When a Ge-for-N substitution (Ge$_{\mathrm{N}}$) in ZnN$_{2}$O$_{6}$ [Pa$\bar{3}$, no. 205] (1 out of 8) is calculated with GGA-PBEsol, the substitution energy is -0.42 eV. When a Hg-for-Na substitution (Hg$_{\mathrm{Na}}$) in TlNaFr$_{2}$Cl$_{6}$ [Fm$\bar{3}$m, no. 225] (1 out of 4) is calculated with rev-vdW-DF2 (remark: doubtful: it includes the strain energy of another functional's geometry), the substitution energy is 2.86 eV. We ran GGA-PBEsol on a Si-for-C substitution (Si$_{\mathrm{C}}$) (site 3 of 3) in W$_{2}$NbTaC$_{3}$ [R3m, no. 160] (1 out of 12) and found that its substitution energy is 2.95 eV. When a Hg-for-Al substitution (Hg$_{\mathrm{Al}}$) (7-fold site) in Al$_{7}$Au$_{2}$Sr$_{3}$ [C2/m, no. 12] (1 out of 21) is calculated with HSE (remark: doubtful: it includes the strain energy of another functional's geometry), the substitution energy is 0.11 eV. When a Cu-for-Zn substitution (Cu$_{\mathrm{Zn}}$) in Zn$_{2}$Hg$_{3}$Te$_{5}$ [Cm, no. 8] (1 out of 6) is calculated with r2SCAN+D3(BJ)-ATM, the substitution energy is 1.08 eV. When a Ca-for-Sr substitution (Ca$_{\mathrm{Sr}}$) in cubic perovskite SrSiO$_{3}$ (1 out of 8) is calculated with optB88-vdW (remark: doubtful: it includes the strain energy of another functional's geometry), the substitution energy is -0.37 eV. When Cd substituting for In in Ti5In2Bi [I4/mmm] (1 in 8) is calculated with HSE, the substitution energy is 0.57 eV. When a Si-for-P substitution (Si$_{\mathrm{P}}$) (site 3 of 3) in AlIn$_{5}$P$_{3}$As$_{3}$ [P1, no. 1] (1 out of 6) is calculated with PET-MAD-S 1.6 (machine-learned potential), the substitution energy is 1.80 eV. We ran HSE on a Pt-for-vanadium substitution (Pt$_{\mathrm{V}}$) in V$_{2}$MgO$_{4}$ [I4$_{1}$/amd, no. 141] (1 out of 8) and found that its substitution energy is 7.29 eV. We ran GGA-PBEsol on a Sn-for-Sb substitution (Sn$_{\mathrm{Sb}}$) in Sc$_{2}$SbSe [Pnma, no. 62] (1 out of 8) and found that its substitution energy is 0.72 eV. We ran r²SCAN on a Ni-for-Mn substitution (Ni$_{\mathrm{Mn}}$) in L21 AlCo$_{2}$Mn (1 out of 8) and found that its substitution energy is 0.62 eV. When a Pt-for-Ru substitution (Pt$_{\mathrm{Ru}}$) in IrRuSrSi$_{2}$ [I$\bar{4}$m2, no. 119] (1 out of 5) is calculated with PET-OMAD-S (machine-learned potential), the substitution energy is -0.55 eV. When a Te-for-As substitution (Te$_{\mathrm{As}}$) in BeK$_{4}$As$_{2}$ [R$\bar{3}$m, no. 166] (1 out of 8) is calculated with WC (remark: doubtful: it includes the strain energy of another functional's geometry), the substitution energy is -0.07 eV. We ran r2SCAN+rVV10 on an Au-for-Pt substitution (Au$_{\mathrm{Pt}}$) (site 1 of 4) in Pt$_{9}$Ti$_{2}$Ge [P4/mmm, no. 123] (1 out of 18) and found that its substitution energy is 0.91 eV. When a Bi-for-Sb substitution (Bi$_{\mathrm{Sb}}$) (site 1 of 2) in Sn$_{2}$Zn$_{2}$AsSb$_{3}$ [C2, no. 5] (1 out of 12) is calculated with LDA (remark: doubtful: it includes the strain energy of another functional's geometry), the substitution energy is 0.26 eV. When P substituting for Se in Hg4SSe2Te [Pmm2] (1 in 8) is calculated with GGA-PBEsol, the substitution energy is 0.98 eV.